Calculated properties

RPBE gives Pr3CuSi2(101) [Pnma] (remark: on (101), with the saddle 0.47 eV below the gas) a dissociative adsorption barrier of gas-phase N2 (RPBE) of 0.00 eV.
RPBE gives the (010) surface of Ru2Ir2PtB5 [Imm2] (remark: on the PtB side of (010), next to B, Ir and Pt) a dissociative adsorption barrier of gas-phase N2 (RPBE) of 2.63 eV, a RPBE energy of the N2 dissociation transition state relative to the gas-phase molecule and clean surface of 2.631 eV and a final-state energy E_FS for N2 dissociation (adjacent fragments, RPBE) of 2.01 eV.
RPBE predicts that Hf3Cu2Ge3(130) [Cmcm] (remark: on (130), with the saddle 0.53 eV below the gas) has a dissociative adsorption barrier of gas-phase N2 (RPBE) of 0.00 eV.
RPBE gives YMgCo2Ni2(011) [Imm2] (remark: on the second side of (011), next to Co and Y) a dissociative adsorption barrier of gas-phase N2 (RPBE) of 0.04 eV.
RPBE predicts that hexagonal MnNiGa(11-20) [P63/mmc] (remark: on (11−20), next to Ga, Mn and Ni) has a dissociative adsorption barrier of gas-phase N2 (RPBE) of 1.76 eV and a RPBE energy of the N2 dissociation transition state relative to the gas-phase molecule and clean surface of 1.756 eV.
RPBE predicts that Ti4NH3(0001) [R-3m] (remark: on the Ti side of (0001), nearest to Ti) has a dissociative adsorption barrier of gas-phase N2 (RPBE) of 0.03 eV.
RPBE predicts that Tb4FeGa6Ge6(111) [Im-3m] (remark: on the Tb4Ga6Ge3 side of (111), next to Ga, Ge and Tb) has a dissociative adsorption barrier of gas-phase N2 (RPBE) of 2.51 eV, a final-state energy E_FS for N2 dissociation (adjacent fragments, RPBE) of 0.77 eV and a RPBE energy of the N2 dissociation transition state relative to the gas-phase molecule and clean surface of 2.512 eV.
RPBE gives La5CS4(001) [I4/m] (remark: on (001), next to La) a dissociative adsorption barrier of gas-phase N2 (RPBE) of 0.26 eV.
RPBE predicts that RhCuGa2(110) [Cmme] (remark: on (110), next to Cu, Ga and Rh) has a dissociative adsorption barrier of gas-phase N2 (RPBE) of 3.94 eV, a final-state energy E_FS for N2 dissociation (adjacent fragments, RPBE) of 3.23 eV and a RPBE energy of the N2 dissociation transition state relative to the gas-phase molecule and clean surface of 3.937 eV.
RPBE predicts that Hf3Zn11(010) [Cmmm] (remark: on (010), next to Hf and Zn) has a dissociative adsorption barrier of gas-phase N2 (RPBE) of 2.04 eV and a final-state energy E_FS for N2 dissociation (adjacent fragments, RPBE) of -0.68 eV.